Calculated properties

| formula | symmetry | system | method | volume [Å³ per atom] |
|---|---|---|---|---|
| LaPb | P4/mmm | no spin | DFT-r2SCAN | 31.6 |